First-principles data

| Compound | Space group | Case | Theory | Remark | Result | measured |
|---|---|---|---|---|---|---|
| BaLaAlO4 | P2_12_12_1 | - | HSE06 | - | theoretical band gap 6.1 eV | - |
| HoAgTe2 | P-421m | (102) surface | r2SCAN+rVV10 | - | surface energy γ 0.6 J m⁻² | - |
| Hf15SnO32 | P1 | neutral O vacancy, O-rich | r²SCAN | - | formation energy 4.7 eV | - |
| Y3GaO | Cmcm | (010) surface | r²SCAN | on (010), with the saddle 0.23 eV below the gas | r2SCAN E_act for surface dissociation of H2 (gas-phase initial state) 0 eV | - |
| Ba5SrO6 | C2/m | (131) slab | r²SCAN | - | surface energy γ 0.4 J m⁻² | - |
| monoclinic In2Ge2O7 | - | - | HSE06 | - | theoretical direct band gap 3.86 eV; bandgap calculated with spin–orbit coupling (SOC) 3.86 eV | band gap = 4.43 eV |
| Mg8Pd | I4/mmm | - | r2SCAN+rVV10 | - | theoretical band gap 0.0 eV | - |
| ordered ZnSe0.875S0.125 | F-43m | Ge_S defect | the study of a defect (r2SCAN, against HSE06's band edges, with one trapped carrier's self-interaction removed) | - | defect formation energy at mid-gap under the most favorable growth conditions 2.17 eV; formation energy of the defect on its preferred site (Fermi level at midgap, most favourable chemical potentials) 2.17 eV | - |
| Ba3Zr2O7 | I4/mmm | gap: HSE06 | the Bethe-Salpeter equation (on r2SCAN's bands, from HSE06's gap) | - | first bright exciton energy (based on the HSE06 gap) 4.57 eV | - |
| Sc4GaS2 | Cmcm | - | r2SCAN+rVV10 | - | bulk modulus B 93 GPa | - |
| Sc2WC2 | C2/c | - | r²SCAN | - | elongation of the equilibrium crystal shape 1.04; equilibrium morphology flatness 1.1; dominant facet family's share of the equilibrium crystal shape (ECS) area 56 %; weighted surface energy γ̄ (Wulff shape) 1.809 J m⁻²; formation energy at a particle size of 5 nm -0.353 eV atom⁻¹; Wulff crystal sphericity 0.86 | - |
| Ti15RuS32 | R-3m | (10-11) slab | r²SCAN | - | surface energy γ 0.4 J m⁻² | - |
| RhSe2Cl7 | P2_1/c | (011) slab | r2SCAN+rVV10 | - | surface energy γ 0.1 J m⁻² | - |
| Au2TiAl | Fm-3m | (110) surface | r²SCAN | - | E_vac − E_F 4.6 eV | - |
| PrRhO3 | Pnma | - | r²SCAN | 4f moments left out | magnetization M 0.0 μB/atom | - |
| ordered Hf0.5Ti0.5N | R-3m | dilute-limit Cu incorporation | r²SCAN | - | Cu solution enthalpy 1.51 eV; E_sol(Cu) at the solubility limit 1.51 eV; volume change per Cu solute atom -2.8 Å^3; ΔH_sol(saturation) − ΔH_sol(elemental reference) 0.00 eV | - |